Calculated properties

| Formula | Space group | Theory | Result |
|---|---|---|---|
| MgZnSnO4 | Imma | the Bethe-Salpeter equation (on r²SCAN's bands, from G0W0's gap) | calculated lowest dipole-allowed excitonic transition energy (using the G_0W_0 gap) 4.45 eV |
| cubic F<sub>6</sub>GaK<sub>2</sub>Li | Fm-3m, No. 225 | r2SCAN | total magnetic moment per atom 0.00 μB per atom |